β-NaFeO2-type zinc germanium nitride / PBE / calculated E$_{g}$: 1.7 eV [experiment: band gap = 3.4 eV (vapor-liquid-solid grown, photoluminescence)]
Au3AgIn in P3m1, (11-20) surface, 9.2 Å film / MACE-MPA-0 (machine-learned potential) / surface energy per unit area: 0.6 J m⁻²